DFT results

Compound	Case	Theory	Remark	H(298 K) − ΣH(free reactants, 298 K) [kJ mol⁻¹]
product adduct in the gas-phase ligand-exchange reaction of In(CH3)3 with Al(C2H5)3 to give In(C2H5)(CH3)2 and Al(C2H5)2(CH3)	singlet	PW6B95-D3(BJ)//ωB97X-D3(BJ)	not checked against measurements	-69.6
precursor complex for the gas-phase HfI4 + SiCl2 → Hf(SiCl2I)I3 insertion	singlet	PBE0-D3(BJ)//ωB97X-D3(BJ)	not checked against measurements	-50.1
the reactant complex of the gas-phase oxidative addition RhCl(CO)2 + CH4 → RhH(CH3)Cl(CO)2	singlet	ωB97M-V//ωB97X-D3(BJ)	not checked against measurements	-41.1
reactant complex of the gas-phase reaction Hf(CH3O)(MeCp)2(CH3) + C6H5OH → Hf(OC6H5)(CH3O)(MeCp)2 + CH4	singlet; second reactant: a molecular model of a phenolic hydroxyl; surface modeled: an oxidised carbon mask, or a resist	ωB97M-V//ωB97X-D3(BJ)	not checked against measurements	-41.8
product adduct in the gas-phase ligand-exchange reaction of NbCl5 with Al(CH3)3 to give Nb(CH3)Cl4 and Al(CH3)2Cl	singlet	ωB97M-V//ωB97X-D3(BJ)	not checked against measurements	-130.0
reactant complex of the gas-phase abstraction Cu(acac)2 + CH3 → Cu(CH3C(O)CHC(CH2)O)(acac) + CH4	triplet; acac: acetylacetonate	PW6B95-D3(BJ)//ωB97X-D3(BJ)	not checked against measurements	-16.4
prereactive complex in the gas-phase abstraction reaction of Zn(C2H5)2 with CH3 forming Zn(CH3CH)(C2H5) and CH4	doublet	ωB97M-V//ωB97X-D3(BJ)	not checked against measurements	-12.0
reactant complex (RC) for the addition reaction MoO2Cl2 + NH3 → Mo(NH2O)(OH)Cl2 in the gas phase	singlet	r2SCAN-D4//ωB97X-D3(BJ)	not checked against measurements	-67.8